Computed values

Task: estimate the DFT (PBEsol) result for SrNi<sub>2</sub>Ge [R-3m] (remark: without LO-TO splitting).
Answer: highest-frequency Γ mode without LO–TO splitting 271 1/cm

Task: estimate the DFT (PBEsol) result for the (11-20) 2H-aluminum phosphide surface (7.7 Å film).
Answer: specific surface energy 0.89 J m⁻²